Simulation summary

| Crystal | Space group | System | Functional | Result |
|---|---|---|---|---|
| rhombohedral Al4HfZrC5 | R3m | (11-20)-plane biaxial strain: -1% | DFT-r2SCAN | density of states within about 0.4 eV of the Fermi level 0.136 states/eV per atom |
| monoclinic NbWHf2O8 | Pm | - | DFT-PBEsol | density 8.809 g/cm³; mean distance to the nearest neighbour 2.019 Å; lattice constant a 4.859 Å; lattice constant b 3.048 Å; lattice constant c 9.696 Å; β of the conventional cell 90.14 ° |